First-principles data

Q: What does r2SCAN+rVV10 give for rhombohedral Al2 Se2 Te1 in R3̄m, rhombohedral?
A: The formation energy is -0.73 eV/atom.